{"compound": "amorphous InGaZnO₄ quenched at 3 K/ps", "system": "In atom (bonded to 5 O; 3.37 Å from the defect) at an O vacancy (charge +2; the missing O was bonded to 1 In, 1 Ga and 1 Zn; nearest metals Ga at 2.2 Å, In at 2.3 Å, Zn at 2.3 Å, Zn at 2.7 Å and Zn at 3.2 Å)", "method": "DFT-r2SCAN", "remark": "not checked against measurements; a learned potential made the glass; without the cell's charged background, about 0.2 eV higher per unit of positive charge; with the core hole its sign may differ", "initial-state In 1s core-level binding energy shift relative to the In average in the defect-free film [eV]": -0.01, "In 1s binding energy shift without final-state effects, relative to the same atom in the absence of the defect [eV]": 0.00}
{"compound": "Hf₀.₅Zr₀.₅O₂:Ga (6.25 cat%) in the monoclinic P21/c phase with compensating V_O on 1.56% of sites", "system": "in-plane lattice fixed to the polar phase's (001) plane at -2% biaxial strain, most stable orientation of this phase, one Hf₁₅Zr₁₅Ga₂O₆₃ special quasirandom structure", "method": "DFT-PBEsol", "remark": "not checked against measurements", "pseudocubic short-axis length [Å]": 4.923, "intermediate pseudocubic lattice parameter [Å]": 5.131, "length of the longest pseudocubic cell edge [Å]": 5.352}
{"compound": "aqueous-phase Si–N bond cleavage by H2O in the silicon nitride model cluster Si(NH₂)₂F-NHSiH₃", "system": "associative reaction in pure water with 2 more waters included explicitly", "method": "r2SCAN-D4/SMD//B3LYP-D4", "remark": "this method missed its lab check", "Gibbs energy change ΔG for forming the prereaction complex from the separated reactants at 25 °C [kJ/mol]": 10.3, "free energy of the Si–O bond-forming transition state TS1 relative to the isolated reactants at 25 °C [kJ/mol]": 34.8, "free energy of intermediate 1 (adduct) at 25 °C with respect to the separated reactants [kJ/mol]": 31.6, "Gibbs energy ΔG at 25 °C of transition state 2 (3 hydrogen transfers) referenced to infinitely separated reactants [kJ/mol]": 42.5, "ΔG of the second intermediate vs. separated reactants (adduct, 25 °C) [kJ/mol]": -35.6, "free energy of adduct intermediate IM3 with respect to the isolated reactants at 25 °C [kJ/mol]": 16.6}
{"compound": "dissociation step *Rh(C₂H₄)(CO)₂ → *Rh(CO)₂ + *C₂H₄ on the (111) facet of Rh", "method": "rev-vdW-DF2", "remark": "this method missed its lab check; DFT didn't follow the whole path", "forward barrier E_a,fwd, referenced to the adsorbed reactant [eV]": 0.71}
{"compound": "H-precovered AlN(0001̄)", "system": "reaction Mg(C5H5)2(g) + H* → MgC5H5* + C5H6(g) (exchange with a surface group; the molecule's C atom bonds to the surface group's H atom, and the rest of the molecule stays on the surface) at a surface N atom, three out of four top-layer atoms carry H, 1.00 nm² simulation cell", "method": "rev-vdW-DF2//r2SCAN+rVV10", "remark": "not checked against measurements; crowded by its periodic images", "forward barrier from an intermediate state [eV]": 1.34, "transition-state energy relative to the separated reactants [eV]": 0.45, "reverse activation barrier with an intermediate as starting state [eV]": 0.61}
{"compound": "monoclinic HfO₂", "system": "hydrogen interstitial neighboring a tin substitutional on hafnium (Hᵢ–Sn_Hf), charge -1, C1 symmetry, local vibrational mode: the 2nd highest of 3", "method": "DFT-r2SCAN", "fractional contribution of the defect's hydrogen atom to the kinetic energy of the mode": 0.97}
{"compound": "adsorbate-free W(110)", "system": "Si atom (in C5H16NSi2; bonded to N and 2 C, and to 2 W of the surface) of reacted SiMe3(NHSiMe3) (split into C5H16NSi2 (on W) and CH3 (on W)), at a coverage of 0.88/nm²", "method": "PBEsol ΔSCF on r2SCAN+rVV10 geometries", "remark": "not checked against measurements; other products may be lower", "core-level Si 2p3/2 binding-energy shift (relative to Si bonded to N and 3 C in gaseous SiMe3(NHSiMe3), after adding the adsorbate-free surface's work function) [eV]": -0.66}
{"compound": "two-atom system of uncharged Kr and Rh in free space", "system": "lowest electronic state found, unrestricted calculation", "method": "scalar-relativistic r2SCAN", "expectation value of the S² operator with the atoms 2.2 Å apart": 0.77, "expectation value of the S² operator with the atoms 2.4 Å apart": 0.92, "expectation value of the S² operator with the atoms 2.6 Å apart": 3.75, "expectation value of the S² operator with the atoms 2.8 Å apart": 3.75, "expectation value of the S² operator with the atoms 3 Å apart": 3.75}
{"compound": "gaseous SiH2(NMe2)2", "system": "name: bis(dimethylamino)silane", "method": "binary-encounter-Bethe (BEB) theory on Hartree-Fock orbitals with an ωB97M-V threshold", "remark": "not checked against measurements", "peak electron-impact TICS [Å²]": 19.1, "E(σ_max) for electron-impact ionization [eV]": 74}
{"compound": "adlayer of acac on Ni/Si-terminated NiSi(010) (axes b < a < c)", "system": "1.73 nm² cell, acac: acetylacetonate", "method": "RPBE//rev-vdW-DF2", "remark": "not checked against measurements", "ΔE_f per adsorbate at θ = 0.6 nm⁻² (ref. CH₄(g), H₂O(g), H₂(g)) [eV]": 4.84, "ΔE_f per adsorbate at θ = 1.2 nm⁻² (ref. CH₄(g), H₂O(g), H₂(g)) [eV]": 4.92, "ΔE_f per adsorbate at θ = 1.7 nm⁻² (ref. CH₄(g), H₂O(g), H₂(g)) [eV]": 5.10, "ΔE_f per adsorbate at θ = 2.3 nm⁻² (ref. CH₄(g), H₂O(g), H₂(g)) [eV]": 5.29, "ΔE_f per adsorbate at θ = 2.9 nm⁻² (ref. CH₄(g), H₂O(g), H₂(g)) [eV]": 5.66, "ΔE_f per adsorbate at θ = 3.5 nm⁻² (ref. CH₄(g), H₂O(g), H₂(g)) [eV]": 6.16}
{"compound": "AlMe3 adsorbed on bare cubic TaN(100), distorted", "system": "0.65 intact molecules per nm²", "method": "rev-vdW-DF2", "remark": "the same calculation in r2SCAN+rVV10 missed its lab check; the thin slab distorts; counts from the monomer, though the vapour can be largely dimers; the surface is metastable, as it has a lower form", "electronic adsorption energy ΔE_ads, exothermic negative [eV]": -2.05}
{"compound": "w-Al₀.₆₇Sc₀.₃₃N(0001) capacitor (Nb(110) electrodes, shorted, V = 0)", "system": "8 cation planes thick, ordered alloy with zigzag chains of the rarer cation, bcc Nb strained to fit the film, abrupt single-domain model, at the interface that the polarization points away from", "method": "r2SCAN+rVV10", "remark": "not checked against measurements; the electrode is strained by up to 5.1%", "interplanar distance from the film's interfacial cation layer to the nearest electrode plane [Å]": 2.51, "interface-plane rumpling on the electrode side [Å]": 0.44, "net Bader charge on the half of the electrode adjacent to the interface [e/nm²]": 4.73, "average net charge on the film's outermost nitrogen atoms from Bader analysis [e]": -2.12, "max. height of film N above the film's terminating cation layer [Å]": 0.88}
{"compound": "gas-phase electron-impact dissociative ionization CoH(CO)₄ + e⁻ → H⁺ + Co(CO)₄ + 2e⁻", "method": "PBE0-D3(BJ)//ωB97X-D3(BJ)", "remark": "not checked against measurements; the double hybrid and the other functionals disagree", "0 K thermochemical threshold energy [eV]": 16.07}
{"compound": "amorphous In-Zn oxide (In:Zn = 1:3)", "system": "O atom (bonded to 4 Zn; 2.89 Å from the defect) at interstitial H (charge -1; as a hydroxyl; nearest metals Zn at 2.2 Å, Zn at 2.4 Å, Zn at 2.4 Å, Zn at 2.4 Å and Zn at 2.4 Å)", "method": "DFT-r2SCAN", "remark": "not checked against measurements; a learned potential made the glass; it may ionize in a larger cell; metals trap two of the electrons, and in HSE06 such forms are almost never as stable as charge +1; without the cell's charged background, about 0.2 eV higher per unit of positive charge; with the core hole its sign may differ", "initial-state O 1s core-level binding energy shift relative to the O average in the defect-free film [eV]": 0.15, "O 1s binding energy shift without final-state effects, relative to the same atom in the absence of the defect [eV]": -0.04}
{"compound": "the reactant complex of the gas-phase reaction Ru(chd)(CO)2 + Si(OH)3(Si(OH)3) → Ru(Si(OH)3)2(chd)(CO)2", "system": "singlet; second reactant: a molecular model of an oxygen vacancy, which is an Si-Si bond; surface modeled: silica; chd: 1,3-cyclohexadiene", "method": "ωB97X-D3(BJ)", "breaking Si–Si bond length [Å]": 2.32, "breaking Si–Si bond order from Mayer analysis": 0.88, "internuclear distance R(Ru–Si) for the shorter bond formed on going from reactants to products [Å]": 3.37, "Ru-Si Mayer index, shorter of the reaction's new bonds": 0.02, "Ru-Si distance, longer of the reaction's new bonds [Å]": 4.12, "MBO of the longer Ru–Si bond formed by the reaction": 0.00}
{"compound": "Al(CH₂CHCH₂)(CH₃)₂(ads) on IrAl(110) with Al/Ir termination", "method": "rev-vdW-DF2", "remark": "some starts fell apart, so it may be short-lived", "shortest Al-Ir distance (adsorbate Al, surface Ir) [Å]": 2.48, "shortest Al_ads–Al_surf distance [Å]": 2.70, "shortest C-Ir distance (adsorbate C, surface Ir) [Å]": 2.20, "longest Al–C bond in the adsorbed species [Å]": 2.47, "longest C-C bond length in the adsorbate [Å]": 1.51}